Relaxed structures from a DFT study of the aqueous cleavage of the Si-C bond of Si(OH)F2-CH3 (a cluster model of a low-k organosilicate) by F⁻ with NH4⁺; 3 further explicit waters, its parts already together

They can include metastable forms and fragments. Learned potentials proposed many of the starting structures.

The reactants' complex (1 C, 3 F, 14 H, 1 N, 4 O and 1 Si atoms, singlet), relaxed in B3LYP-D4 in a continuum of water:
24
pbc="F F F"
O -1.104 1.974 0.186
Si -1.929 0.606 0.294
F -1.646 -0.327 -0.999
F -1.335 -0.313 1.496
C -3.726 0.842 0.528
F 1.322 2.023 -0.256
N 1.171 -1.882 1.03
O 1.588 0.616 -2.426
O 1.158 -1.983 -1.768
O 2.413 0.555 1.583
H -0.091 2.003 0.005
H -4.239 -0.13 0.601
H -4.152 1.401 -0.32
H -3.92 1.41 1.451
H 0.204 -1.853 1.371
H 1.656 -2.681 1.45
H 1.653 -0.986 1.297
H 1.171 -1.974 -0.017
H 0.931 0.953 -3.053
H 1.486 1.181 -1.61
H 1.898 -2.488 -2.137
H 1.32 -1.043 -2.047
H 2.007 1.161 0.901
H 2.167 0.934 2.44

The products' complex (1 C, 3 F, 14 H, 1 N, 4 O and 1 Si atoms, singlet), relaxed in B3LYP-D4 in a continuum of water:
24
pbc="F F F"
O 1.941 0.301 0.795
Si 1.01 1.445 1.591
F 2.007 2.711 1.01
F 0.033 0.192 2.17
C 0.263 0.066 -2.351
F 1.425 1.841 3.129
N 0.767 -2.187 0.341
O -0.348 2.171 0.93
O -2.569 0.836 0.084
O -2.007 -1.824 0.317
H -1.763 1.331 0.376
H -0.01 0.285 -3.393
H 0.3 1 -1.774
H 1.249 -0.42 -2.323
H 2.66 0.658 0.254
H -0.275 -2.051 0.303
H 1.091 -2.611 -0.534
H 1 -2.814 1.118
H -0.169 2.992 0.45
H -0.486 -0.604 -1.907
H -2.228 -0.864 0.2
H -2.694 1.088 -0.843
H 1.242 -1.265 0.484
H -2.441 -2.276 -0.423

An intermediate (1 C, 3 F, 14 H, 1 N, 4 O and 1 Si atoms, singlet), relaxed in B3LYP-D4 in a continuum of water:
24
pbc="F F F"
O -0.302 -1.46 -0.734
Si 0.065 -0.002 -1.49
F 1.748 -0.361 -1.253
F 0.261 1.312 -0.508
C 0.219 0.207 -3.335
F -1.657 0.392 -1.543
N -0.598 0.961 2.434
O 3.107 -0.511 1.091
O -2.865 1.11 0.764
O 0.63 -1.501 1.908
H -1.254 -1.635 -0.678
H 1.207 -0.08 -3.72
H 0.036 1.262 -3.599
H -0.551 -0.387 -3.852
H -0.126 0.031 2.287
H 0.037 1.712 2.145
H -1.47 1.008 1.853
H -0.832 1.082 3.424
H 3.829 -1.151 0.993
H 2.705 -0.44 0.198
H -2.492 0.838 -0.104
H -3.551 0.454 0.961
H 1.567 -1.232 1.765
H 0.287 -1.609 0.992

An intermediate (1 C, 3 F, 14 H, 1 N, 4 O and 1 Si atoms, singlet), relaxed in B3LYP-D4 in a continuum of water:
24
pbc="F F F"
O 1.779 -0.828 0.134
Si 0.021 -1.155 0.052
F -0.151 0.812 -0.13
F 0.004 -0.817 1.788
C 0.083 -1.338 -1.854
F 0.231 -2.825 0.39
N 2.401 1.111 -1.556
O -1.727 -1.202 0.188
O -1.895 1.955 1.036
O -1.896 0.458 3.077
H 2.059 -0.594 1.031
H 1.068 -1.697 -2.197
H -0.661 -2.075 -2.203
H -0.127 -0.394 -2.382
H -1.104 1.453 0.486
H 2.203 0.316 -0.847
H 3.185 1.695 -1.246
H 1.556 1.687 -1.628
H -1.224 -0.147 2.67
H -2.136 -1.337 -0.676
H -1.987 1.418 1.921
H -1.597 2.854 1.261
H 2.62 0.72 -2.479
H -2.706 -0.069 3.164

An intermediate (1 C, 3 F, 14 H, 1 N, 4 O and 1 Si atoms, singlet), relaxed in B3LYP-D4 in a continuum of water:
24
pbc="F F F"
O 0.602 -0.667 -0.889
Si -1.046 -0.333 -0.348
F -0.996 -1.479 0.922
F -1.578 -1.482 -1.512
C -2.821 0.272 -0.044
F -0.33 0.905 0.597
N 2.37 -0.336 1.196
O -0.996 1.119 -2.004
O 1.731 1.474 -2.091
O 0.516 -1.211 3.168
H 1.513 0.61 -1.657
H -2.872 1.043 0.741
H -3.293 0.683 -0.95
H -3.446 -0.576 0.282
H 0.646 -1.449 -1.457
H 2.617 0.657 1.252
H 3.229 -0.894 1.146
H 1.767 -0.502 0.348
H -0.077 1.441 -2.169
H -1.526 1.91 -1.818
H 0.16 -0.515 3.74
H 2.148 1.24 -2.934
H 1.817 -0.607 2.039
H -0.136 -1.301 2.44
